{"compound": "α-cristobalite SiO2(101) surface with 4.9 single silanol groups per nm²", "system": "band of the symmetric C-H stretch of CH3 bonded to C (one mode per cell) at the reacting site after the step O-MoCl4* + AlEt3 → O-MoEtCl3* + AlEt2Cl (earlier: MoCl5 binds at O-H and loses Cl as HCl), slab model with a cell area of 1.6 nm²", "method": "DFT-PBEsol", "remark": "another conformer than in r2SCAN+rVV10; the product may have lower forms", "mean length of the stretching bonds [Å]": 1.104}
{"compound": "amorphous Al2O3 surface carrying 7.2 × 10¹⁴ OH/cm²", "system": "band of the Al-O stretch of OH bonded to Al and Hf (one mode per cell) at the reacting site after the step O-H* + HfCl4 → O-HfCl3* + HCl, slab model with a cell area of 1.1 nm²", "method": "r2SCAN+rVV10", "remark": "one small patch, and a learned potential made the glass; other bonds also changed, which the equation doesn't show; the product may have lower forms", "mean length of the stretching bonds [Å]": 1.818, "Cartesian force constant between the bond's two atoms (along the bond) [eV/Å²]": 10.9, "share of the named motion in the band [%]": 75}
{"compound": "amorphous Si3N4 with surface NH2 (4.3 nm⁻²) and NH (4.3 nm⁻²)", "system": "band of the symmetric N-H stretch of NH2 bonded to Si (2 modes per cell) at the reacting site before the step N-H* + SiMe3(NMe2) → N-SiMe3* + HNMe2, slab model with a cell area of 1.2 nm²", "method": "r2SCAN+rVV10", "remark": "one small patch, and a learned potential made the glass", "mean length of the stretching bonds [Å]": 1.013, "Cartesian force constant between the bond's two atoms (along the bond) [eV/Å²]": 41.3}
{"compound": "Si(100)-(2×1)-H phase with all dimers doubly occupied as H–Si–Si–H", "system": "band of the antisymmetric C-H stretch of CH2 bonded to two C (one mode per cell) at the reacting site after the step Si-H* + Ru(EtCp)(dmpd) → Si-Ru(EtCp)* + Hdmpd (dmpd = 2,4-dimethylpentadienyl), slab model with a cell area of 1.2 nm²", "method": "rev-vdW-DF2", "remark": "the product may have lower forms", "mean length of the stretching bonds [Å]": 1.106}
{"compound": "amorphous InGaZnO4 surface carrying 6.9 × 10¹⁴ OH/cm²", "system": "band of the antisymmetric W-F stretch of F bonded to W (one mode per cell) at the reacting site after the step O-H* + WF6 → O-WF5* + HF, slab model with a cell area of 1.2 nm²", "method": "rev-vdW-DF2", "remark": "one small patch, and a learned potential made the glass; the product may have lower forms", "mean length of the stretching bonds [Å]": 1.920}